Calculated properties

Calculations on MgMnGe2O6 (P21/c) with r2SCAN+U shifted to the HSE06 gap yield a direct optical absorption onset E_onset at 1 μm⁻¹ of 3.56 eV, a calculated absorption onset relative to the band gap of 0.77 eV, a direct optical absorption onset E_onset at 10 μm⁻¹ of 5.36 eV, a linear absorption coefficient (direct transitions, 589 nm) of 0.00 per μm and a η_max of an ideal 0.5 μm thick solar cell (direct transitions only) of 1.4 %. With r2SCAN meta-GGA, we obtain for Mg4Zn5 (I4/mmm) a Zn 3d PDOS at EF (states/eV/Zn atom) of 0.005. With r2SCAN meta-GGA, we obtain for SrAuGa₂Ge (Imm2) a minimum Au–Ga interatomic distance of 2.54 Å, a minimum Au–Ge interatomic distance of 2.64 Å and a minimum Sr–Ga interatomic distance of 3.38 Å. Calculations on Ca₅GaCl₅ (C2/m) with r2SCAN+rVV10 yield a b-axis hole effective mass of 0.51 m0, an effective hole mass along a direction tilted 13° from the normal to the b–c plane of 1.3 m0 and a mh at 13° to [001] of 4.7 m0.